Calculated properties

When the gas-phase dissociative electron attachment e⁻ + Si(OtBu)2 → Si(OtBu) + OtBu⁻ is calculated with ωB97M-V//ωB97X-D3(BJ) (remark: not checked against measurements), the thermochemical threshold at 0 K is 3.08 eV. When a bilayer of WSSe (Se-W-S from the bottom) on MoSSe (S-Mo-Se from the bottom) midway between AbA BcB and AbA CaC stacking (sites lettered from the bottom, anions in capitals, strained to a common lattice) is calculated with rev-vdW-DF2 (remark: not checked against measurements; sensitive to the choice of valence shells), the ΔE relative to AbA BcB stacking is 14.33 meV per unit cell and the interlayer distance between facing atomic planes is 3.335 Å. When the metal atom (of those within 4 Å) whose 1s level changes most at interstitial H (charge +1) in amorphous In-Ga-Zn oxide (In:Ga:Zn = 2:1:2) is calculated with HSE06 ΔSCF on r²SCAN geometries (remark: not checked against measurements; a learned potential made the glass; without the cell's charged background, about 0.2 eV higher per unit of positive charge; some sites aren't minima in HSE06; some sites include a lasting rearrangement of the glass), the Zn 2p core-level shift (CLS) averaged over 7 Zn sites and referenced to the mean Zn binding energy in the defect-free film is 0.02 eV, the minimum Zn 2p core-level binding-energy shift over 7 Zn sites (relative to the Zn mean in the defect-free film) is -0.44 eV and the highest zinc 2p binding-energy shift among the 7 sites occupied by zinc, with that element's mean in the defect-free film taken as zero is 0.24 eV. We ran CCSD(T)//ωB97X-D3(BJ) on the gas-phase dissociation EtC≡CEt → CH3CH2CCCH2 + CH3 (parent molecule: 3-hexyne) (remark: not checked against measurements) and found that its 0 K bond dissociation energy is 3.30 eV. We ran ωB97M-V//r²SCAN+rVV10 on atomic F adsorbed on amorphous SiO2 with 4.1 Si-CH3 per nm² (coverage 0.69 per nm²) (remark: not checked against measurements; one small patch, and a learned potential made the glass; at best metastable, as a reacted form is lower in r2SCAN+rVV10) and found that its binding energy to the surface (negative if bound) is -1.18 eV and its adsorption energy relative to ½ F2 is -0.36 eV. We ran PBE0-D3(BJ) on the gas-phase reaction HfF4(C2H4) → HfF4 + C2H4 and found that its Hf-L bond length in the reactant (L = leaving ligand, bound through C) is 3.002 Å, its sum of Wiberg-Mayer bond orders to the leaving ligand is 0.18, its net Bader charge on the leaving group in the reactant is 0.06 e and its De (frozen fragment geometries) is 50 kJ mol⁻¹. When a substitutional zinc impurity in diamond-cubic Ge (Fd-3m) (charge -2, no free-carrier scattering) is calculated with HSE06 (partly with r²SCAN force constants) + T-matrix and Boltzmann transport (remark: the same calculation in r2SCAN missed its lab check on dopants that give free carriers), the phonon thermal conductivity at 300 K and a defect density of 1 × 10¹⁷ cm⁻³ is 66.5 W m-1 K-1, the lattice thermal conductivity at 300 K for a defect concentration of 1 × 10¹⁸ cm⁻³ is 66.1 W m-1 K-1, the κL at 300 K with 1 × 10¹⁹ defects/cm³ is 63.3 W m-1 K-1, the κL at 300 K with 1 × 10²⁰ defects/cm³ is 49.5 W m-1 K-1 and the lattice thermal conductivity at 300 K for a defect concentration of 1 × 10²¹ cm⁻³ is 25.9 W m-1 K-1. When a defect pair of fluorine in an interstitial position and a fluorine substitutional on oxygen in InGaZnO4 (P2/m) (with its cations ordered, in its lowest form at each charge) is calculated with HSEsol (remark: the supercell may bias an open shell's anisotropy; not checked against measurements), the lowest principal value of the defect elastic dipole, q = +2, Fermi energy at the valence-band maximum (expansion positive) is 14.6 eV, the P2 (principal elastic dipole components ordered P1 ≤ P2 ≤ P3, positive = expansive), q = +2, EF = E_VBM is 17.0 eV and the elastic dipole tensor, max. principal value (q = +2, EF at VBM, > 0 for expansion) is 18.6 eV.